When Nb on the Hf site next to an O self-interstitial in baddeleyite-type HfO2 (charge -2, spin 1/2, about C1 symmetry, nucleus: Nb with 8 O at 2.03 to 2.37 Å, part of the defect and with the most spin) is calculated with DD-PBE0 on HSE06 geometries (remark: transition-metal guests' couplings missed their lab check; the orbital term is left out, and may be large), the axial part (A∥ − A_iso)/2 of the niobium-93 hyperfine tensor is 99.2 MHz.